{"compound": "Si(111) with one H on each top Si atom", "system": "etch step (*Si)2SiF2 + H2O(g) → (*Si)SiF2(OH) + *SiH (H2O breaking the Si-Si back bond; once the site has reacted with 1 HF), in-plane supercell area: 1.15 nm2", "method": "r²SCAN+rVV10", "new Si–O bond length in the product [angstrom]": 1.62, "new Si–H bond length in the product [angstrom]": 1.48}
{"compound": "C49 HfSi2", "system": "(011)-oriented single crystal, current direction [100], completely diffuse boundary scattering at the surfaces", "method": "r²SCAN + a Boltzmann size-effect model", "remark": "not checked against measurements; its bulk resistivity comes from a calculation that missed its lab check", "square-wire resistivity at 295 K and 5 nm linewidth [micro-ohm cm]": 53.6, "square-wire resistivity at 295 K and 10 nm linewidth [micro-ohm cm]": 33.8, "square-wire resistivity at 295 K and 20 nm linewidth [micro-ohm cm]": 23.6}
{"compound": "single gas-phase pair of neutral Cr and Ag atoms", "system": "lowest-lying state found, measured from the free-atom dissociation limit", "method": "scalar-relativistic CCSD(T)", "remark": "not checked against measurements", "energy relative to the separated atoms at R = 0.3 Å [eV]": 7399.5, "energy relative to the separated atoms at R = 0.35 Å [eV]": 4973.0, "energy relative to the separated atoms at R = 0.4 Å [eV]": 3470.0, "energy relative to the separated atoms at R = 0.45 Å [eV]": 2494.0, "energy relative to the separated atoms at R = 0.5 Å [eV]": 1843.0, "energy relative to the separated atoms at R = 0.6 Å [eV]": 1018.9}
{"compound": "gas-phase reaction RhCp(CO)(NCMe) → RhCp(NCMe) + CO", "system": "NCMe: acetonitrile", "method": "a collision-limit estimate on ωB97M(2)//PBE0-D3(BJ)", "remark": "not checked against measurements", "common logarithm of an upper bound on the high-pressure-limit rate constant in s⁻¹ at 200 °C": -6.8, "common logarithm of an upper bound on the high-pressure-limit rate constant in s⁻¹ at 300 °C": -2.4, "common logarithm of an upper bound on the high-pressure-limit rate constant in s⁻¹ at 400 °C": 0.7}